Calculated properties

## Mg2Cd5S5Se2 [Cm, No. 8]
PET-OMat-S (machine-learned potential) results
shear modulus (Hill average): 17.25 GPa
Young's modulus (Hill average): 46.45 GPa
Poisson's ratio (Hill average): 0.346
longitudinal speed of sound in a polycrystal: 4.181 km/s
transverse speed of sound in a polycrystal: 2.027 km/s
elastic Debye temperature: 228.2 K

## zinc metatitanate (ZnTiO3) [Pnma, No. 62]
rigid-ion Morse (force field) results
shear modulus (Hill average): 101.9 GPa
Young's modulus (Hill average): 254.2 GPa
Poisson's ratio (Hill average): 0.248
longitudinal speed of sound in a polycrystal: 7.528 km/s
transverse speed of sound in a polycrystal: 4.360 km/s
elastic Debye temperature: 668.9 K